Calculated properties

GaTaO4 (space group Cmmm); HSE06+BSE; binding energy of the first direct exciton 0.470 eV; BSE refractive index at 589 nm 2.240
AlCaO6SrTa (space group #216); HSE06+BSE; binding energy of the first direct exciton 0.683 eV; BSE refractive index at 589 nm 2.127
Cs2CaI4 (space group I4/mmm); HSE06+BSE; binding energy of the first direct exciton 0.786 eV; BSE refractive index at 589 nm 1.986
beta-cristobalite-type GeO2 (space group #122); HSE06+BSE; binding energy of the first direct exciton 1.328 eV; lowest optically allowed excitonic transition energy 4.682 eV; BSE refractive index at 589 nm 1.686 [experiment: GeO2 (amorphous): refractive index = 1.61 (at 587.1 nm)]
geikielite (MgTiO3) (space group R-3), -4.5% uniaxial strain along [0001], other dimensions held; HSE06+BSE; binding energy of the first direct exciton 0.913 eV; lowest optically allowed excitonic transition energy 4.438 eV; BSE refractive index at 589 nm 2.255 [experiment: unstrained MgTiO3 (geikielite (hexagonal), R-3): refractive index = 2.19 (mean index)]
NaO8SbW2 (space group #82); HSE06+BSE; binding energy of the first direct exciton 0.546 eV; lowest optically allowed excitonic transition energy 3.343 eV; BSE refractive index at 589 nm 2.499
LaO6SbSr2 (space group #12); G0W0+BSE (remark: doubtful); binding energy of the first direct exciton 0.822 eV; BSE refractive index at 589 nm 1.912
CaZrHf2O7 (space group C2), -1% biaxial strain in the (001) plane; HSE06+BSE; binding energy of the first direct exciton 0.981 eV; lowest optically allowed excitonic transition energy 5.479 eV; BSE refractive index at 589 nm 2.015
BrF2Rb (space group #194), +1% biaxial strain in the (0001) plane; HSE06+BSE; binding energy of the first direct exciton 3.717 eV; lowest optically allowed excitonic transition energy 3.242 eV
F3GeLi (space group #160); HSE06+BSE; binding energy of the first direct exciton 1.188 eV; lowest optically allowed excitonic transition energy 5.013 eV; BSE refractive index at 589 nm 1.775
CdNaO4P (space group #82); G0W0+BSE; binding energy of the first direct exciton 1.351 eV; lowest optically allowed excitonic transition energy 5.453 eV; BSE refractive index at 589 nm 1.581
In2O7Ti2 (space group #12), -2% biaxial strain in the (001) plane; HSE06+BSE; binding energy of the first direct exciton 0.725 eV; lowest optically allowed excitonic transition energy 4.225 eV; BSE refractive index at 589 nm 2.159
KB3S5 (space group P1), +2.4% uniaxial strain along [010]; G0W0+BSE; binding energy of the first direct exciton 1.039 eV; lowest optically allowed excitonic transition energy 3.749 eV; BSE refractive index at 589 nm 2.093
CaCdI6Sr (space group #149); HSE06+BSE; binding energy of the first direct exciton 0.597 eV; lowest optically allowed excitonic transition energy 2.954 eV; BSE refractive index at 589 nm 2.198
B2BaGeO6 (space group #148), +1.5% uniaxial strain along [0001], other dimensions held; HSE06+BSE; binding energy of the first direct exciton 1.088 eV; lowest optically allowed excitonic transition energy 5.620 eV; BSE refractive index at 589 nm 1.858
CaSnF6 (space group P312), at 8 GPa; G0W0+BSE; binding energy of the first direct exciton 2.309 eV; lowest optically allowed excitonic transition energy 7.792 eV; BSE refractive index at 589 nm 1.501